Simulation summary

Formula & Space group & Case & Theory & Remark & Result \\
\hline
BaLaCuTiO$_{6}$ & P4/mmm, no. 123 & species: O2, start: crystal & r2SCANh & the crystal is unstable & energy required to liberate one O$_{2}$ molecule -0.40 eV per molecule \\
Ba$_{2}$CoSbO$_{6}$ & P$\bar{6}$m2, no. 187 & - & r2SCAN+U & the crystal is unstable & energy required to liberate one O$_{2}$ molecule 0.42 eV per molecule \\
MnSn$_{5}$O$_{12}$ & Pmmm, no. 47 & - & r2SCAN+rVV10 & the crystal is unstable & energy required to liberate one O$_{2}$ molecule -0.63 eV per molecule \\
LiAg$_{3}$W$_{2}$O$_{8}$ & Pnnm, no. 58 & - & r2SCAN+U & the crystal is unstable & energy required to liberate one O$_{2}$ molecule 1.15 eV per molecule \\
K12Ir4O17 & Pmm2 & - & DFT (r2SCAN) & the crystal is unstable & energy required to liberate one O$_{2}$ molecule 0.63 eV per molecule \\
Ba$_{6}$La$_{3}$Cu$_{6}$Ta$_{3}$O$_{25}$ & Pmmm, no. 47 & - & DFT (r2SCAN) & the crystal is unstable & energy required to liberate one O$_{2}$ molecule 1.06 eV per molecule \\
MnSn$_{3}$O$_{8}$ & Pmmm, no. 47 & - & r2SCAN+rVV10 & the crystal is unstable & energy required to liberate one O$_{2}$ molecule 1.74 eV per molecule \\
monostrontium ruthenate & Pnma, no. 62 & species: O2 & DFT (r2SCAN) & - & energy required to liberate one O$_{2}$ molecule 3.97 eV per molecule; first-step weight loss due to O$_{2}$ release 3.4 % \\
sodium perruthenate & I4$_{1}$/a, no. 88 & - & DFT (r2SCAN) & the crystal is unstable & energy required to liberate one O$_{2}$ molecule -0.07 eV per molecule \\
Sr$_{2}$NiNbO$_{6}$ & I4/m, no. 87 & - & r2SCAN+U & the crystal is unstable & energy required to liberate one O$_{2}$ molecule 0.96 eV per molecule \\
Rb$_{2}$Os$_{2}$O$_{9}$ & P$\bar{1}$, no. 2 & - & DFT (r2SCAN) & - & energy required to liberate one O$_{2}$ molecule 1.05 eV per molecule; first-step weight loss due to O$_{2}$ release 2.3 % \\
Lu$_{2}$Co(SO$_{4}$)$_{2}$(TeO$_{3}$)$_{2}$ & P$\bar{1}$, no. 2 & - & r2SCAN+U & - & energy required to liberate one O$_{2}$ molecule 4.09 eV per molecule; first-step weight loss due to O$_{2}$ release 6.7 % \\